Computed values

r2SCAN+SOC predicts that C2Ge2Nb3Ti in P3m1 (remark: doubtful: it includes the strain energy of another functional's geometry) has an enthalpy of formation of -0.7 eV/atom.
HSE06 gives Al2Ga2Se3Te3 in P1 an enthalpy of formation of -0.6 eV/atom.
PET-MAD-S 1.6+D3(BJ) (machine-learned potential) gives HfZr2Pt2Se10 in C2/m an enthalpy of formation of -1.1 eV/atom.
rev-vdW-DF2 gives CuO3Sn in Pmma an enthalpy of formation of -1.2 eV/atom.